compound & space group & theory & result \\
\hline
H1 S1 Tl1 & P2$_{1}$, monoclinic & a calculation of effective masses (r2SCAN on HSE06+D3's structure, without spin-orbit coupling) & hole effective mass in the lightest direction 0.31 m0; m$_{h}$* along the heaviest direction 0.62 m0; energy separation to the next band at the valence band maximum 0.69 eV; smallest splitting between the lowest and next conduction bands near the conduction band minimum 0.39 eV; smallest separation ΔE$_{min}$ to the next band for near-edge hole states 0.44 eV \\
Al1 O6 Pb2 Sb1 & R3m, rhombohedral & a calculation of effective masses (r2SCAN on HSE06's structure, without spin-orbit coupling) & hole effective mass in the lightest direction 0.73 m0; m$_{h}$* along the heaviest direction 0.75 m0; energy separation to the next band at the valence band maximum 0.26 eV; smallest splitting between the lowest and next conduction bands near the conduction band minimum 4.59 eV; smallest separation ΔE$_{min}$ to the next band for near-edge hole states 0.17 eV \\
Cd3 Cl6 Se2 Zr1 & P2, monoclinic & a calculation of effective masses (r2SCAN on HSE06+D3's structure, without spin-orbit coupling) & hole effective mass in the lightest direction 0.35 m0; energy separation to the next band at the valence band maximum 0.08 eV; smallest splitting between the lowest and next conduction bands near the conduction band minimum 0.26 eV; smallest separation ΔE$_{min}$ to the next band for near-edge hole states 0.03 eV; energy separation between the CBM and the opposite-spin conduction band edge 0.00 eV; splitting between the spin-up and spin-down valence band maxima 0.00 eV \\
lime (calcium oxide) & - & a calculation of effective masses (r2SCAN on HSE06's structure, without spin-orbit coupling) & hole effective mass in the lightest direction 1.42 m0; m$_{h}$* along the heaviest direction 1.42 m0; energy separation to the next band at the valence band maximum 0.00 eV; smallest splitting between the lowest and next conduction bands near the conduction band minimum 4.39 eV; smallest separation ΔE$_{min}$ to the next band for near-edge hole states 0.00 eV \\
Cd1 O6 Sb2 & P$\bar{3}$1m, trigonal & a calculation of effective masses (r2SCAN on HSE06's structure, without spin-orbit coupling) & hole effective mass in the lightest direction 2.01 m0; m$_{h}$* along the heaviest direction 13.94 m0; energy separation to the next band at the valence band maximum 0.31 eV; smallest splitting between the lowest and next conduction bands near the conduction band minimum 4.17 eV; smallest separation ΔE$_{min}$ to the next band for near-edge hole states 0.03 eV \\
Cd1 O2 Sr1 & R$\bar{3}$m, rhombohedral & a calculation of effective masses (r2SCAN on HSE06's structure, without spin-orbit coupling) & hole effective mass in the lightest direction 1.25 m0; m$_{h}$* along the heaviest direction 1.52 m0; energy separation to the next band at the valence band maximum 0.08 eV; smallest splitting between the lowest and next conduction bands near the conduction band minimum 4.24 eV; smallest separation ΔE$_{min}$ to the next band for near-edge hole states 0.00 eV \\
K1 N3 Si2 & Cc, monoclinic & a calculation of effective masses (r2SCAN on HSE06's structure, without spin-orbit coupling) & hole effective mass in the lightest direction 0.90 m0; m$_{h}$* along the heaviest direction 6.61 m0; energy separation to the next band at the valence band maximum 0.13 eV; smallest splitting between the lowest and next conduction bands near the conduction band minimum 1.34 eV; smallest separation ΔE$_{min}$ to the next band for near-edge hole states 0.00 eV \\
MgGa2N2 & P63/mmc & a calculation of effective masses (r2SCAN on HSE06's structure, without spin-orbit coupling) & hole effective mass in the lightest direction 0.18 m0; m$_{h}$* along the heaviest direction 6.19 m0; energy separation to the next band at the valence band maximum 0.79 eV; smallest splitting between the lowest and next conduction bands near the conduction band minimum 0.67 eV; smallest separation ΔE$_{min}$ to the next band for near-edge hole states 0.69 eV \\
Be1 Li1 Sb1 & P6$_{3}$mc, hexagonal & r2SCAN+rVV10 & hole effective mass in the lightest direction 0.11 m0; m$_{h}$* along the heaviest direction 0.56 m0; density of states effective mass of holes m$_{dh}$ 0.34 m0; energy separation to the next band at the valence band maximum 0.13 eV; smallest separation ΔE$_{min}$ to the next band for near-edge hole states 0.06 eV; splitting between the spin-up and spin-down valence band maxima 0.00 eV \\
ilmenite-type zinc metasilicate & - & a calculation of effective masses (r2SCAN on HSE06's structure, without spin-orbit coupling) & hole effective mass in the lightest direction 2.07 m0; m$_{h}$* along the heaviest direction 4.91 m0; energy separation to the next band at the valence band maximum 0.16 eV; smallest splitting between the lowest and next conduction bands near the conduction band minimum 3.17 eV; smallest separation ΔE$_{min}$ to the next band for near-edge hole states 0.00 eV \\
Ba1 Cu2 O2 & Fmmm, orthorhombic & a calculation of effective masses (r2SCAN on HSE06's structure, without spin-orbit coupling) & hole effective mass in the lightest direction 0.301 m0; m$_{h}$* along the heaviest direction 3.70 m0; energy separation to the next band at the valence band maximum 1.05 eV \\